Compound & Space group & System & Method & Remark & Result \\
\hline
CF$_{3}$CH=CHF(g) dissociating to CF$_{3}$CHCF(g) and H(g) & - & parent molecule: (E)-1,3,3,3-tetrafluoropropene & B2GP-PLYP-D3(BJ)//ωB97X-D3(BJ) & not checked against measurements & D_0 4.80 eV \\
diplatinum silicide & I4/mmm & off-center C on the Si site & r2SCAN + defect scattering theory & not checked against measurements; may not be converged with the cell's size; spin-orbit coupling would change it & Tr(Δρ$_{0}$)/(3c) (c → 0) 6.17 μΩ cm per at.%; a-axis residual resistivity per atomic percent in the dilute limit 7.29 μΩ cm per at.%; c-axis residual resistivity per atomic percent in the dilute limit 3.93 μΩ cm per at.% \\